Simulation summary

Q: What does HSE06 give for As on N's site next to Fe on Ga's site in wurtzite GaN (P63mc) (charge 0, spin 5/2, about C3v symmetry, nucleus: Ga with 4 N at 1.94 to 1.97 Å, 4.71 Å from the atom with the most spin) (remark: the isotropic part lacks core polarization)?
A: The smallest-magnitude principal value of the ⁶⁹Ga hyperfine tensor is 3.03 MHz, the middle principal value of A(⁶⁹Ga) by magnitude is 3.03 MHz and the gallium-69 hyperfine parameter along the principal axis of strongest coupling is 4.70 MHz.

Task: estimate the HSE06 result for Sn_{Ga}–Li_{Ga} in monoclinic Ga₂O₃ (charge 0, spin 1/2, on the Ga site with 6 O at a mean 2.00 Å and the Ga site with 6 O at a mean 2.00 Å, about C1 symmetry, nucleus: Ga with 4 O at 1.80 to 1.88 Å, 3.31 Å from the atom with the most spin) (remark: the isotropic part lacks core polarization).
Answer: smallest-magnitude principal value of the ⁶⁹Ga hyperfine tensor -5.04 MHz, middle principal value of A(⁶⁹Ga) by magnitude -6.29 MHz and gallium-69 hyperfine parameter along the principal axis of strongest coupling -6.58 MHz

Task: estimate the HSE06 result for Cuᵢ–Ga_{Al} in alpha-Al₂O₃ (R3̄c) (charge +3, spin 1, about C1 symmetry, nucleus: Ga with 6 O at 1.85 to 2.20 Å, part of the defect, 3.78 Å from the atom with the most spin) (remark: the isotropic part lacks core polarization).
Answer: smallest-magnitude principal value of the ⁶⁹Ga hyperfine tensor -1.80 MHz, middle principal value of A(⁶⁹Ga) by magnitude -4.10 MHz and gallium-69 hyperfine parameter along the principal axis of strongest coupling -4.21 MHz

Q: What does HSE06 give for a Ta_{Ga} center in AsGa (charge 0, spin 1, about Td symmetry, nucleus: Ga with 4 As at 2.45 to 2.46 Å, 4.04 Å from the atom with the most spin, mean of 12 alike) (remark: the isotropic part lacks core polarization)?
A: The smallest-magnitude principal value of the ⁶⁹Ga hyperfine tensor is 74.0 MHz, the middle principal value of A(⁶⁹Ga) by magnitude is 74.2 MHz and the gallium-69 hyperfine parameter along the principal axis of strongest coupling is 81.1 MHz.